| Crystal | System | Method | Remark | Initial-state contribution to the O 1s binding energy shift from the average over O atoms in the defect-free film [eV] | Initial-state O 1s core-level binding energy shift relative to the same atom in the defect-free structure [eV] |
|---|---|---|---|---|---|
| amorphous InGaZnO₄ quenched at 270 K/ps | O atom (bonded to 2 In and 2 Ga; 2.46 Å from the defect) at an O vacancy holding two H (charge 0; as two H on metals; the missing O was bonded to 2 In and 1 Ga; nearest metals Ga at 1.8 Å, In at 2.3 Å, Zn at 2.8 Å, In at 2.9 Å and Zn at 3.5 Å) | r²SCAN | not checked against measurements; a learned potential made the glass; includes a lasting rearrangement of the glass; with the core hole its sign may differ | 0.33 | -0.12 |